DFT results

According to r2SCAN, the (100) surface of SrCo2Ga2 (I4/mmm) (6.2 Å film) (remark: doubtful) has a spin polarization near the Fermi level of -10.17 %.

According to PBEsol, the point defect Vac_N⁰ (site 4 of 6) in Hf3Ti2VN6 (P3m1) (48-atom cell) has a spin polarization near the Fermi level of 1.33 %, a net spin magnetisation per cell of 0.339 μ_B and a largest on-site spin moment of 0.598 μ_B.

At the PBEsol level, the point defect In_Ni in NiO (Fm-3m) (1 in 16) (remark: not the ground state; doubtful) shows a spin polarization near the Fermi level of -23.31 %.

At the r²SCAN+rVV10 level, the point defect Fe_V in HfTi3VN5 (R3m) (1 in 4) shows a spin polarization near the Fermi level of 8.59 % and a largest on-site spin moment of 3.409 μ_B.

According to PBEsol, the point defect P_B (3-fold site) in TaMn2B4 (Immm) (1 in 20) (remark: doubtful: the average over energy may be far from the value at the Fermi level itself, and can even change the other way) has a spin polarization near the Fermi level of -19.51 %.

At the HSE06 level, a (001) slab of Mn6Co5Ni (Immm) (6.0 Å film) (remark: doubtful) shows a spin polarization near the Fermi level of 11.69 %.

At the r²SCAN+rVV10 level, Sb2CrS6 (P-1) (remark: doubtful: the average over energy may be far from the value at the Fermi level itself, and can even change the other way) shows a spin polarization near the Fermi level of -14.92 %.

At the LDA level, CrAg8 (I4/mmm) (remark: doubtful) shows a spin polarization near the Fermi level of -4.12 %.

At the r²SCAN+D3(BJ)-ATM level, ZrVAg2Ga4 (P4mm) shows a spin polarization near the Fermi level of 9.99 % and a largest on-site spin moment of 2.009 μ_B.

According to LDA, the (10-10) surface of Mg2FeGa3 (P63/mmc) (13.5 Å film) (remark: doubtful) has a spin polarization near the Fermi level of -22.62 %.

According to PBEsol, Ta5Mn4Fe (P4/mmm) has a spin polarization near the Fermi level of 40.59 % and a largest on-site spin moment of 0.793 μ_B.

According to r2SCAN, the point defect Fe_Pt in Pt (Fm-3m) (1 in 27) has a spin polarization near the Fermi level of -9.37 % and a largest on-site spin moment of 3.627 μ_B.

At the PBEsol level, a (110) slab of Mn2ZnGa (Fm-3m) (8.3 Å film) (remark: doubtful) shows a spin polarization near the Fermi level of -49.87 %.

According to LDA, a (10-10) slab of Nb2Co3Sn (P63/mmc) (4.3 Å film) (remark: doubtful) has a spin polarization near the Fermi level of -13.52 %.

At the PBEsol level, Fe4Co2SnSi (P-4m2) (remark: doubtful: the average over energy may be far from the value at the Fermi level itself, and can even change the other way) shows a spin polarization near the Fermi level of -14.97 %.

According to PBEsol, Au substituting for Pd in ScPdNi2 (P4/mmm) (1 in 8) (remark: doubtful: the average over energy may be far from the value at the Fermi level itself, and can even change the other way) has a spin polarization near the Fermi level of -19.80 %.